Simulation summary

1. AlGaN2 (110) surface in P4/mmm, No. 123, d_slab = 8.3 Å: HSE06@PBE E_vac − E_VBM 5.10 eV
2. phenacite-type Ge3N4 (0001) surface, d_slab = 7.7 Å: HSE06@PBE E_vac − E_VBM 6.81 eV
3. InGaNAs in P3m1, (11-20) surface, 5.6 Å film: DFT (LDA) E_vac − E_VBM 5.33 eV
4. portlandite (CaH2O2), ultrathin sheet, 3L: PBE+D3(BJ) E_vac − E_VBM 4.80 eV
5. sinoite (N2OSi2), (110) facet, d_slab = 9.4 Å: DFT (r2SCAN) E_vac − E_VBM 6.90 eV
6. monoclinic AlGaO3 (001) surface, d_slab = 5.6 Å: DFT (PBE) E_vac − E_VBM 6.67 eV
7. HfSSe in P3m1, No. 156, ultrathin sheet, 2L: DFT (r2SCAN) (remark: doubtful) E_vac − E_VBM 5.98 eV
8. SnGeSe4 in P2/m, sheet, 1 layer: DFT (LDA) E_vac − E_VBM 5.94 eV
9. GeO4Sn (001) surface in P21/c, No. 14, d_slab = 7.4 Å: RPBE E_vac − E_VBM 7.08 eV
10. ScAlN2 in R-3m, (11-20) surface, 4.6 Å film: SCAN E_vac − E_VBM 3.71 eV
11. CaPbS2 in R-3m, (11-20) surface, 8.1 Å film: DFT (PBEsol) E_vac − E_VBM 4.47 eV
12. Pb6S3SeTe2 (100) surface in C2/m, No. 12, d_slab = 13.2 Å: DFT (PBE) E_vac − E_VBM 4.68 eV
13. AgSnSe2 in R-3m, (11-20) surface, 8.1 Å film: DFT (PBE) E_vac − E_VBM 5.05 eV
14. Al4NP3, ultrathin sheet: hybrid DFT (HSE06) E_vac − E_VBM 5.73 eV
15. h-MgO in P63/mmc, (0001) surface, 8.5 Å film: DFT (PBE) E_vac − E_VBM 5.55 eV [lab value: MgO (Fm-3m): ionisation energy = 6.7 eV (MIES)]
16. Al6As3P2Sb (10-10) surface in P31m, No. 157, d_slab = 6.0 Å: HSE06@PBE E_vac − E_VBM 5.75 eV